Computed values

La₃Al₄Ge₆(101̄0) surface (P3̄m1), terminated by half a plane of La over Al₂Ge₃; r2SCAN meta-GGA; work function Φ 2.84 eV
ScAu₂(101) surface (I4/mmm), terminated by Sc over Au; r2SCAN meta-GGA; work function Φ 3.14 eV